* F diffusion along the Σ11 (332)[1-10] symmetric tilt grain boundary in bcc Mo: RPBE (remark: the same calculation in r2SCAN missed its lab check) energy of the substitutional F above the most stable state of F there 0.71 eV, energy of the interstitial F above the most stable state of F there 0.00 eV